formula & space group & case & theory & calculated VBM–CBM gap [eV] \\
\hline
KCO₂H & Cmcm, orthorhombic & (010) surface plane, 10.2 Å thick layer & BLYP & 4.07 \\